First-principles data

When C₃Cu₂S₃ [P-1, no. 2] is calculated with PBEsol (remark: doubtful: the average over energy may be far from the value at the Fermi level itself, and can even change the other way), the electronic DOS in a window of about ±0.4 eV centered on the Fermi energy is 0.211 states/eV per atom.